{"compound": "amorphous In-Ga-Zn oxide (In:Ga:Zn = 5:1:6)", "system": "Zn atom (bonded to 4 O and 1 H; to 5 O without the defect; 1.95 Å from the defect) at an O vacancy with one H 3.3 Å away (charge -1; as H on metal; the missing O was bonded to 2 In and 2 Zn; the metals nearest to the vacant site are In at 1.6 Å, Zn at 1.8 Å, Zn at 2.0 Å, Zn at 2.3 Å and Zn at 3.6 Å)", "method": "r2SCAN", "remark": "not checked against measurements; a learned potential made the glass; it may ionize in a larger cell; metals trap two of the electrons, and in HSE06 such forms are almost never as stable as charge +1; without the cell's charged background, about 0.2 eV higher per unit of positive charge; with the core hole its sign may differ", "Zn 1s binding energy shift in the initial-state approximation, relative to the Zn mean in the pristine film [eV]": 0.03, "initial-state ΔBE(Zn 1s) vs. the same atom without the defect [eV]": 0.41}
{"compound": "clean wz-ZnO(101̄0) surface", "system": "F atom (in F4W; bonded to W; one of 3 alike) of the adsorbed product of the step WF5* → WF4* + F* (earlier: WF6 dissociates at its bond to F), adsorption density 0.75 nm⁻²", "method": "r2SCAN on r2SCAN+rVV10 geometries", "remark": "the product may have lower forms; less sure, as electrons probably drifted into a level that the hole pulls down", "F Bader charge (core-hole state, incl. hole charge) [e]": 0.03, "ΔN_Bader of the adsorbate (core-hole state minus ground state, overestimates charge transfer)": 0.35}
{"compound": "the reaction CHCHCCH* → CHCCHC* + H* on Ir(100)", "method": "harmonic transition-state theory on RPBE//rev-vdW-DF2", "log10 of the rate constant of the forward reaction in s⁻¹ at 200 °C": 5.0, "log10 of the rate constant of the forward reaction in s⁻¹ at 300 °C": 6.5, "log10 of the rate constant of the forward reaction in s⁻¹ at 400 °C": 7.5, "log10 of the reverse rate coefficient in s⁻¹ per surface site at 300 °C, for unit coverages of the reacting species": 7.1}
{"compound": "cubic trimolybdenum silicide", "space_group": "Pm3̄n, no. 223", "system": "Co_Si", "method": "RPBE on r2SCAN geometries", "remark": "not checked against measurements", "dissolution energy of Co with elemental bulk Co and Si as reference states [eV]": 1.43}